Calculated properties

Within HSE12s, a (11$\bar{2}$0)-oriented surface of rhombohedral Hf$_{3}$N in #167 (thickness t = 11.0 Å) is found to have a calculated E$_{gap}$ of 0.00 eV.
Within r2SCAN meta-GGA, a (100)-oriented surface of tetragonal CaRu$_{2}$As$_{2}$ in #139 (thickness t = 4.2 Å) is found to have a calculated E$_{gap}$ of 0.00 eV.
A two-dimensional crystal of monoclinic USbAsO$_{6}$ in #8 (2L) was studied in r2SCAN+D3(BJ), where its calculated E$_{gap}$ equals 1.41 eV.
A two-dimensional crystal of monoclinic Ga$_{4}$Se$_{3}$S in #12 (2L) was studied in DFT-LDA, where its calculated E$_{gap}$ equals 1.44 eV.
monoclinic Li$_{4}$ZnN$_{2}$ in #12 was studied in HSE06 hybrid DFT, where its calculated E$_{gap}$ equals 2.08 eV.
Within r2SCAN meta-GGA, a (110)-oriented surface of tetragonal VCr$_{2}$Mn$_{3}$ in #123 (thickness t = 9.9 Å) is found to have a calculated E$_{gap}$ of 0.00 eV.
Within HISS, a (100)-oriented surface of tetragonal AgCu$_{2}$Al$_{2}$ in #127 (thickness t = 10.7 Å) is found to have a calculated E$_{gap}$ of 0.00 eV.
monoclinic NbSnTe$_{2}$SSe in #6 was studied in LAK, where its calculated E$_{gap}$ equals 0.00 eV.
Within HSE06 hybrid DFT, the (110) surface of Sc2RuNi in P4/mmm (11.2 Å film) is found to have a calculated E$_{gap}$ of 0.00 eV.
Within HSE06 hybrid DFT, a (010)-cut slab of Li$_{2}$PbO$_{3}$ (lithium metaplumbate) (~14 Å thick) is found to have a calculated E$_{gap}$ of 2.50 eV.
Within HSE06 hybrid DFT, monoclinic Ga$_{2}$B$_{3}$P$_{5}$ in #8 is found to have a calculated E$_{gap}$ of 1.30 eV.
InSbS2 in Cm was studied in rVV10, where its calculated E$_{gap}$ equals 0.49 eV.
A (100)-oriented surface of tetragonal In$_{5}$AsSb$_{4}$ in #82 (thickness t = 20.3 Å) was studied in HSE06 hybrid DFT, where its calculated E$_{gap}$ equals 0.91 eV.
A (110)-oriented surface of orthorhombic BaMgH$_{4}$ in #63 (thickness t = 7.9 Å) was studied in HISS, where its calculated E$_{gap}$ equals 3.50 eV.
A (110)-oriented surface of tetragonal Mg$_{3}$La$_{4}$Y in #123 (thickness t = 8.2 Å) was studied in HSEsol, where its calculated E$_{gap}$ equals 0.00 eV.
Zn4N2HF in F222 was studied in r2SCANh, where its calculated E$_{gap}$ equals 2.68 eV.
Li2PbGeS3Se in Cm was studied in HSE06 hybrid DFT, where its calculated E$_{gap}$ equals 2.76 eV.
Within HSE06 hybrid DFT, a (001)-oriented surface of monoclinic VNiGe in #11 (thickness t = 6.7 Å) is found to have a calculated E$_{gap}$ of 0.00 eV.
The (100) surface of In2AlAs2Sb in I-4m2 (8.6 Å film) was studied in HSE06 hybrid DFT, where its calculated E$_{gap}$ equals 1.30 eV.
Within r2SCAN meta-GGA, a (110)-cut slab of MnFeAl$_{2}$ (approximately 8 Å thick, with In on the outermost Al sites) is found to have a calculated E$_{gap}$ of 0.00 eV.
Within HISS, a (11$\bar{2}$0)-oriented surface of hexagonal MoRu$_{7}$ in #187 (thickness t = 5.4 Å) is found to have a calculated E$_{gap}$ of 0.00 eV.
Within HSE06 hybrid DFT, chalcopyrite lithium aluminum telluride is found to have a calculated E$_{gap}$ of 3.13 eV.
Within HISS, a (100)-oriented surface of orthorhombic Rb$_{3}$AuSn$_{4}$ in #59 (thickness t = 7.1 Å) is found to have a calculated E$_{gap}$ of 1.44 eV.
rhombohedral ZnRhF$_{6}$ in #148 was studied in HSE06 hybrid DFT, where its calculated E$_{gap}$ equals 2.19 eV.